Calculated properties

Formula & Symmetry & Theory & Remark & Energy relative to the composition-weighted average of Co2Cu5Al and Co2Ag5Al in their Pmm2 forms [meV/atom] \\
\hline
Co2Cu4AgAl & Pmm2, No. 25 & MACE-MPA-0 (machine-learned potential) & doubtful: the cell and its end members may not have kept one structure & 41.00 \\